Compound; Space group; Case; Functional; Remark; Result
Zr₂NbAg; -; film with its surfaces parallel to the (110) planes, about 7 Å thick, with gold in place of the outermost silver; HSE06; -; theoretical bandgap 0.00 eV
KCrO2; P63/mmc; (11-20) surface, 4.6 Å film; PBEsol; not the ground state; E_surf 1.12 J/m²
BaTiAs2O8; P-3; N substituting for O (4-fold site), 1 in 24; PBEsol; -; "total magnetic moment per cell 1 μ_B; largest atomic spin magnetic moment 0.588 μ_B"
Mn2SnS6; C2/m; -; HISS; -; largest atomic spin magnetic moment 3.621 μ_B
triclinic La₃Pt₃Ge; No. 2; neutral V_La center (15-fold site), 28-atom host supercell; HSE12; -; DOS within ~0.4 eV of E_F 0.548 states/eV per atom
hexagonal neptunium triiodide (NpI₃); No. 176; (0001) surface, film thickness 6.8 Å; optPBE-vdW; not the ground state; electron affinity (EA) 4.79 eV
rhombohedral FePbO₃; No. 148; -; r2SCAN; -; total magnetic moment per atom 0.80 Bohr magnetons per atom
La2Au4GaGe3; C222; Si substituting for Ge (4-fold site), 1 in 9; PBEsol; -; substitution energy -0.07 eV
MgLaAgIn; F-43m; -; PBEsol; -; V/N 24.0 Å³/atom
In6GaAs2PSb4; Cm; -; r2SCAN; -; V/N 30.8 Å³/atom
orthorhombic FeCoB₂; No. 38; -; LDA+SOC; -; total magnetic moment per atom 0.12 Bohr magnetons per atom
tetragonal Hf₃Ge₂(101) slab; No. 127; film thickness 9.7 Å; MS1; doubtful: it includes the strain energy of another functional's geometry; E_surf 2.24 J/m²
RbLiSnBr6; P312; -; AM05; -; V/N 36.9 Å³/atom
TiVN2; P4/mmm; -; SevenNet-l3i5 (machine-learned potential); -; Debye temperature from elastic constants 616.1 K
Sn2Ge7C3; Cm; neutral Ge vacancy (site 1 of 7), 48-atom cell; r2SCAN; -; displacement d_max of the most displaced host atom 0.479 Å
Au2In3Sn; P-4m2; neutral In vacancy (site 1 of 3), 24-atom cell, from the pure elements; PBEsol; doubtful; E_f 0.77 eV
Pb6Te3SeS2; Pmmm; -; HSE06; doubtful: the cell and its end members may not have kept one structure; alloy formation enthalpy from the Pmmm parent compounds Pb₂TeSe and Pb₂TeS 7.374 meV per atom
cubic HfRuRhIn; No. 216; neutral V_Hf center, 32-atom supercell, referenced to the pure elements; r2SCAN; -; E_f 5.07 eV
tetragonal CaCuSn(100) slab; No. 129; film thickness 6.7 Å; SOGGA; -; work function φ 3.53 eV
PdAgO2; C2/m; (100) surface, 5.7 Å film; HSE06; -; ionization energy 4.76 eV
cubic U₃Pd₃Sb₄; No. 220; Sn_Sb center, site fraction 1/16; LDA; -; "total magnetic moment per cell 23 μ_B; largest atomic spin magnetic moment 1.889 μ_B"
tetragonal MnNiZn₆; No. 123; Co_Ni center, site fraction 1/4; PBEsol; -; "DOS within ~0.4 eV of E_F 0.430 states/eV per atom; spin polarization around the Fermi energy -11.38 %; largest atomic spin magnetic moment 2.894 μ_B"
rhombohedral In₂Al₅P₃As₄; No. 160; -; HSE06; -; "theoretical largest gap near E_F 1.928 eV; theoretical HOMO-LUMO energy gap ΔE_HL 1.928 eV"
tetragonal Ni₄Cu₅(110) slab; No. 139; film thickness 10.5 Å; r2SCAN+rVV10; -; work function φ 4.82 eV